Compound  Space group  System  Method  Shortest I-Ir distance [Å]  Distance of I from the nearest ideal Ir site (a vacated one) [Å]
cubic Ir (iridium)  Fm-3m  vacancy-trapped iodine, I coordinated by 12 Ir  r²SCAN  2.79  0.00